Calculated properties

- C11H17Br2N3Zn (P-1, no. 2): r2SCAN+rVV10 2p-projected electron count per C site in the occupied bands 2.9, barycentre of the filled part of the C 2p band referenced to the valence band edge Ev -5.10 eV, 4p-projected electron count per Br site in the occupied bands 5.7, barycentre of the filled part of the Br 4p band referenced to the valence band edge Ev -0.73 eV
- La3O2N (Fddd, no. 70): r2SCAN meta-GGA 2p-projected electron count per N site in the occupied bands 3.9, DOS-weighted average of E − EF over occupied N 2p states -3.06 eV
- Zr2VPtN (P4/mmm, no. 123): r2SCAN meta-GGA 4d-projected electron count per Zr site in the occupied bands 2.8, DOS-weighted average of E − EF over occupied Zr 4d states -2.74 eV, 3d-projected electron count per V site in the occupied bands 3.7, DOS-weighted average of E − EF over occupied V 3d states -1.74 eV, 5d-projected electron count per Pt site in the occupied bands 8.9, DOS-weighted average of E − EF over occupied Pt 5d states -3.64 eV
- Tl3CdPu2S6 (C2/m, no. 12): r2SCAN+rVV10 5f-projected electron count per Pu site in the occupied bands 5.1, barycentre of the filled part of the Pu 5f band referenced to the valence band edge Ev -1.38 eV, 3p-projected electron count per S site in the occupied bands 4.6, barycentre of the filled part of the S 3p band referenced to the valence band edge Ev -2.75 eV
- BaSr2In2As4 (C2/m, no. 12): r2SCAN+rVV10 5p-projected electron count per Ba site in the occupied bands 6.0, barycentre of the filled part of the Ba 5p band referenced to the valence band edge Ev -13.49 eV, 5s-projected electron count per In site in the occupied bands 1.2, barycentre of the filled part of the In 5s band referenced to the valence band edge Ev -6.19 eV, 5p-projected electron count per In site in the occupied bands 1.8, 4s-projected electron count per As site in the occupied bands 1.7
- Ba3Lu2O6 (I4/mmm, no. 139): r2SCAN meta-GGA 2p-projected electron count per O site in the occupied bands 5.2, barycentre of the filled part of the O 2p band referenced to the valence band edge Ev -1.56 eV
- La2Pt3AgZn4 (P-4m2, no. 115): r2SCAN meta-GGA 4d-projected electron count per Ag site in the occupied bands 9.8, DOS-weighted average of E − EF over occupied Ag 4d states -5.28 eV, 3d-projected electron count per Zn site in the occupied bands 10, DOS-weighted average of E − EF over occupied Zn 3d states -7.44 eV
- ScPtSn (P-62m, no. 189): r2SCAN meta-GGA 3d-projected electron count per Sc site in the occupied bands 1.8, DOS-weighted average of E − EF over occupied Sc 3d states -2.50 eV, 5d-projected electron count per Pt site in the occupied bands 9.0, DOS-weighted average of E − EF over occupied Pt 5d states -4.00 eV, 5s-projected electron count per Sn site in the occupied bands 1.4, DOS-weighted average of E − EF over occupied Sn 5s states -8.34 eV
- Zr4In2N (I41/amd, no. 141): r2SCAN meta-GGA 2p-projected electron count per N site in the occupied bands 4.0, DOS-weighted average of E − EF over occupied N 2p states -5.08 eV
- Sr11CaSb9 (Iba2, no. 45): r2SCAN+rVV10 5s-projected electron count per Sb site in the occupied bands 1.8, DOS-weighted average of E − EF over occupied Sb 5s states -8.18 eV, 5p-projected electron count per Sb site in the occupied bands 4.7, DOS-weighted average of E − EF over occupied Sb 5p states -1.33 eV
- SnP2O3Cl8 (P-1, no. 2): r2SCAN+rVV10 5s-projected electron count per Sn site in the occupied bands 0.9, barycentre of the filled part of the Sn 5s band referenced to the valence band edge Ev -7.93 eV, 5p-projected electron count per Sn site in the occupied bands 1.0, barycentre of the filled part of the Sn 5p band referenced to the valence band edge Ev -3.91 eV, 3p-projected electron count per P site in the occupied bands 1.3, barycentre of the filled part of the P 3p band referenced to the valence band edge Ev -5.76 eV
- Zr3Pd2CuAl3 (P-62m, no. 189): r2SCAN meta-GGA 4d-projected electron count per Zr site in the occupied bands 3.0, DOS-weighted average of E − EF over occupied Zr 4d states -2.47 eV, 4d-projected electron count per Pd site in the occupied bands 9.1, DOS-weighted average of E − EF over occupied Pd 4d states -4.19 eV, 3d-projected electron count per Cu site in the occupied bands 9.7, DOS-weighted average of E − EF over occupied Cu 3d states -4.17 eV
- Y6MgCu2 (Immm, no. 71): r2SCAN meta-GGA 4d-projected electron count per Y site in the occupied bands 2.1, DOS-weighted average of E − EF over occupied Y 4d states -1.15 eV, 3d-projected electron count per Cu site in the occupied bands 9.7, DOS-weighted average of E − EF over occupied Cu 3d states -3.37 eV
- V3Al (Pm-3n): r2SCAN meta-GGA 3d-projected electron count per V site in the occupied bands 4.0, DOS-weighted average of E − EF over occupied V 3d states -1.46 eV, 3p-projected electron count per Al site in the occupied bands 2.6, DOS-weighted average of E − EF over occupied Al 3p states -2.64 eV
- YSc2PdO (P4/mmm, no. 123): r2SCAN meta-GGA 4d-projected electron count per Y site in the occupied bands 2.1, DOS-weighted average of E − EF over occupied Y 4d states -2.09 eV, 3d-projected electron count per Sc site in the occupied bands 1.7, DOS-weighted average of E − EF over occupied Sc 3d states -1.87 eV, 4d-projected electron count per Pd site in the occupied bands 9.2, DOS-weighted average of E − EF over occupied Pd 4d states -3.13 eV
- LaRuIn (Pnma, no. 62): r2SCAN meta-GGA 5d-projected electron count per La site in the occupied bands 2.2, DOS-weighted average of E − EF over occupied La 5d states -2.14 eV, 4f-projected electron count per La site in the occupied bands 0.2, DOS-weighted average of E − EF over occupied La 4f states -1.22 eV, 4d-projected electron count per Ru site in the occupied bands 7.5, DOS-weighted average of E − EF over occupied Ru 4d states -1.54 eV
- FrZn2HP2O8 (Cmce, no. 64): r2SCAN meta-GGA 3d-projected electron count per Zn site in the occupied bands 9.9, barycentre of the filled part of the Zn 3d band referenced to the valence band edge Ev -3.92 eV, 1s-projected electron count per H site in the occupied bands 0.4, barycentre of the filled part of the H 1s band referenced to the valence band edge Ev -7.45 eV, 3p-projected electron count per P site in the occupied bands 1.1, barycentre of the filled part of the P 3p band referenced to the valence band edge Ev -4.97 eV
- Sr2CeCrO6 (P21/c, no. 14): r2SCAN+U 2p-projected electron count per O site in the occupied bands 4.9, barycentre of the filled part of the O 2p band referenced to the valence band edge Ev -2.39 eV
- KSc(CO3)2 (R-3): r2SCAN meta-GGA 2p-projected electron count per O site in the occupied bands 4.8, barycentre of the filled part of the O 2p band referenced to the valence band edge Ev -3.02 eV
- LaFeRhSi2 (I-4m2, no. 119): r2SCAN meta-GGA 4d-projected electron count per Rh site in the occupied bands 8.4, DOS-weighted average of E − EF over occupied Rh 4d states -3.30 eV, 3p-projected electron count per Si site in the occupied bands 2.9, DOS-weighted average of E − EF over occupied Si 3p states -3.37 eV
- BaAg2BiF8 (Pmn21, no. 31): r2SCAN meta-GGA 6p-projected electron count per Bi site in the occupied bands 0.9, DOS-weighted average of E − EF over occupied Bi 6p states -5.08 eV, 2p-projected electron count per F site in the occupied bands 5.7, DOS-weighted average of E − EF over occupied F 2p states -3.73 eV
- YAg8Ga4 (I4/mmm, no. 139): r2SCAN meta-GGA 4d-projected electron count per Y site in the occupied bands 2.1, DOS-weighted average of E − EF over occupied Y 4d states -2.29 eV, 4d-projected electron count per Ag site in the occupied bands 9.8, DOS-weighted average of E − EF over occupied Ag 4d states -5.27 eV, 4s-projected electron count per Ga site in the occupied bands 1.2, DOS-weighted average of E − EF over occupied Ga 4s states -7.18 eV
- BaCaMgP2 (Cmc21, no. 36): r2SCAN+rVV10 5p-projected electron count per Ba site in the occupied bands 6.0, barycentre of the filled part of the Ba 5p band referenced to the valence band edge Ev -13.16 eV, 3p-projected electron count per P site in the occupied bands 5.0, barycentre of the filled part of the P 3p band referenced to the valence band edge Ev -1.56 eV
- SrZnAl (P-6m2, no. 187): r2SCAN meta-GGA 3d-projected electron count per Zn site in the occupied bands 10, DOS-weighted average of E − EF over occupied Zn 3d states -7.25 eV, 3p-projected electron count per Al site in the occupied bands 3.2, DOS-weighted average of E − EF over occupied Al 3p states -1.53 eV